{"formula": "tetragonal barium fluorotitanate", "sg": "No. 132", "xc": "r²SCAN", "density [g/cm³]": 3.94, "energy above competing phases [meV/atom]": 39, "cohesive energy [eV/atom]": 5.43}